First-principles data

| Formula | Symmetry | Method | Remark | First-shell ⟨d⟩ at the Sn site [Å] |
|---|---|---|---|---|
| Sn3C2Ge | Cm | GGA-PBEsol | - | 2.233 |
| SnSiO3 | Cm, No. 8 | GGA-PBEsol | doubtful: the result may have an error that comes from the set-up or the analysis | 2.398 |